First-principles data

With r²SCAN, we obtain for Co2SeS3 (Pm) a crystal density of 5.35 g/cm³, a decomposition energy ΔE$_d$ (compound minus competing phases) of 25 meV atom⁻¹, a cohesive energy per atom of 3.88 eV atom⁻¹ and a Fermi-level density of states of 0.31 per eV per atom.